First-principles data

H-terminated Si(100)-(2×1) (one H per dimer atom) vs. a-SiO2 (4.1 OH/nm²), initial uptake of tricarbonyl(trimethylenemethane)ruthenium after the inhibitor (dimethylamino)trimethylsilane (100 Pa; a layer with a one-molecule gap in each cell wherever it stays), gas-phase precursor at a pressure of 10 Pa by transition-state theory on HSE06-D3(BJ)//r2SCAN+rVV10 (no better than guessing on published processes) (remark: r2SCAN+rVV10 missed its lab check on sticking probabilities; first steps on ideal surfaces, not a film's selectivity; one patch of a glass that a learned potential made; the reference surface relaxed to a lower form; the slab has a lower form; this approach missed its lab check on selectivity; uptake on H-terminated Si is rough; uptake on SiO2 is rough) -> log10 of the uptake rate on H-terminated Si over that on SiO2 (150 °C) 3.0